Simulation summary

Within r2SCAN shifted to the HSE06 gap + spin-orbit coupling, MgLiCsPo2 (I-4m2, tetragonal) is found to have an index of refraction at 589 nm for light polarized perpendicular to the c-axis of 2.75 and a refractive index for 589 nm light polarised parallel to the c-axis of 2.71.

Within r2SCAN+rVV10, C4H4F3LiO6S (P21/c, monoclinic) is found to have a V_zz at the Li nucleus of -0.075 ×10²¹ V/m², a Li quadrupolar asymmetry parameter η_Q of 0.43, an absolute value of the nuclear quadrupole coupling constant of lithium of 0.072 MHz, a highest-frequency Li NQR line of 0.037 MHz, a V_zz at the S nucleus of 0.84 ×10²¹ V/m² and a S quadrupolar asymmetry parameter η_Q of 0.25.

Within r2SCAN, Ba2Pd3ZnGe4 (P-4m2) is found to have a N_5d(E_F) of Ba in states/(eV·Ba atom) of 0.49, a N_4d(E_F) of Pd in states/(eV·Pd atom) of 0.29, a N_3d(E_F) of Zn in states/(eV·Zn atom) of 0.016, a N_4s(E_F) of Ge in states/(eV·Ge atom) of 0.050 and a N_4p(E_F) of Ge in states/(eV·Ge atom) of 0.62.

UPb3S6 (P21/c, monoclinic) was studied in r2SCAN+rVV10, where its ΔH_f equals -0.90 eV per atom.

Zr7Te (Fm-3m, cubic) was studied in r2SCAN, where its elastic shear modulus equals 35.6 GPa, its Young's modulus equals 95.1 GPa, its Poisson ratio (ν) equals 0.33, its ρ_calc equals 7.03 g cm⁻³, its incompressibility K equals 95.9 GPa and its universal elastic anisotropy (A_U) equals 1.9.

ZnNi2Ca2 (C2/c, monoclinic) was studied in r2SCAN, where its reflectivity (450 nm) equals 54 %, its reflectivity (550 nm) equals 58 %, its reflectivity (633 nm) equals 60 % and its reflectivity (650 nm) equals 59 %.

Within r2SCAN, TiPaLi2Se4 (P2/m, monoclinic) is found to have a Pa 6d PDOS per atom integrated over occupied states of 2.7, a Pa 5f PDOS per atom integrated over occupied states of 1.8, a barycentre of the filled part of the Pa 5f band referenced to the Fermi energy of -1.54 eV, a Ti 3d PDOS per atom integrated over occupied states of 2.7, a barycentre of the filled part of the Ti 3d band referenced to the Fermi energy of -1.94 eV and a Se 4p PDOS per atom integrated over occupied states of 4.7.

AgPdBaSb2 (P4/nmm, tetragonal) was studied in r2SCAN+rVV10, where its L* value equals 66, its CIELAB a* equals 8, its CIELAB b* equals -4 and its C* (CIELAB color) equals 9.